α-quartz SiO2(10-10) with 7.6 vicinal silanols per nm², etch step (*O)2Si(OH)2 + H2O(g) + H2O(g) → (*O)Si(OH)3 + *OH + H2O(g) (H2O breaking the Si-O back bond, with a second H2O as the proton's relay; once the site has reacted with 1 H2O), 1.31 nm² cell | HSE06-D3(BJ)//r2SCAN+rVV10 with a CCSD(T) cluster correction (remark: not checked against measurements; a better way to the gas may need less) | desorption energy of the gaseous product: 0.41 eV